Computed values

compound & space group & case & theory & remark & surface energy per unit area [J m-2] \\
\hline
tetragonal BeZnPo$_2$ & I$\bar{4}$2d & (1 0 2)-oriented surface & r²SCAN & - & 0.28 \\
monoclinic PbCu$_4$Au$_3$O$_{12}$ & P2 & (0 1 1)-oriented surface & r²SCAN & - & 1.04 \\
ilmenite-type magnesium titanate & - & (0001)-oriented surface & r²SCAN & - & 1.21 \\
Ag2BiIClF3 & P-1 & (101) surface & r²SCAN & perhaps lowered by a distortion & 0.14 \\
hexagonal Rh$_3$SbTe$_2$ & P6$_3$/mmc & (10$\bar{1}$2)-oriented surface & r2SCAN+rVV10 & - & 0.97 \\
Lu2Mg2NiCuBi4 & R3m & (01-18) surface, no spin & r2SCAN+rVV10 & - & 0.94 \\
ZrNbGaGe3 & C2 & (13-1) surface & r²SCAN & - & 1.52 \\
tetragonal CuAg$_5$In$_2$ & P4/mmm & (1 1 2)-oriented surface & r²SCAN & - & 0.76 \\
rhombohedral Cd$_9$In$_{14}$GeS$_{32}$ & R3m & (01$\bar{1}$2)-oriented surface & r²SCAN & may be polar & 0.53 \\
orthorhombic GdIn$_{12}$Al$_3$F$_{24}$ & Fmmm & (1 0 1)-oriented surface & r²SCAN & perhaps lowered by a distortion & 0.01 \\
cubic FeCoP & F$\bar{4}$3m & (2 1 0)-oriented surface & r²SCAN & - & 1.92 \\
monoclinic Zn$_{12}$As$_7$Te$_2$ & C2/m & (5 1 1)-oriented surface & PBEsol & - & 0.47 \\
tetragonal Na$_2$PtCuAl$_4$Ge$_2$ & I4/mmm & (0 0 1)-oriented surface & r²SCAN & - & 0.23 \\
monoclinic TlLu$_7$Ge$_4$O$_{20}$ & Pc & (0 1 0)-oriented surface & r²SCAN & - & 1.34 \\
cubic Os$_4$HgSb$_{12}$ & Im$\bar{3}$ & (3 0 1)-oriented surface & r²SCAN & - & 0.76 \\
rhombohedral (SF$_6$)(F$_2$) & R$\bar{3}$ & (02$\bar{2}$1)-oriented surface & r2SCAN+rVV10 & perhaps lowered by a distortion & 0.07 \\